Task: estimate the r2SCAN+D3(BJ)-ATM result for a free-standing 2D crystal of ordered Hf0.6Zr0.4Se2 (No. 12) (2 layers).
Answer: calculated band gap 0.77 eV

Q: What does DFT-HSE06 give for a (1 1 0)-oriented surface of Pd-Ag-Zn compound Pd5Ag4Zn (No. 123) (8.0 Å film)?
A: The calculated band gap is 0.00 eV.